Computed values

| Compound | Space group | Case | Method | Remark | Result |
|---|---|---|---|---|---|
| WTaSSe3 | P3m1 | - | PET-OMAD-S (machine-learned potential) | doubtful: it includes the strain energy of another functional's geometry | formation enthalpy -0.79 eV/atom |
| monoclinic ordered SnS0.5Se1.5 | No. 12 | +2% biaxial strain in the (100) plane | PBE+D3(BJ) | - | m_e* 0.26 m_0 |
| WSSe | - | sheet, +3% biaxial strain in its plane | DFT-PBEsol | - | average nearest-neighbor distance 2.464 Å; thickness t measured between outermost atomic centres 3.173 Å; minimum first-shell distance around Se 2.538 Å; longest Se bond length in the first coordination shell 2.538 Å |
| HfMoN2 | P-3m1 | +0.75% uniaxial strain along [1-100] | PET-OMAD-S (machine-learned potential) | - | cell volume per atom 10.8 Å³/atom |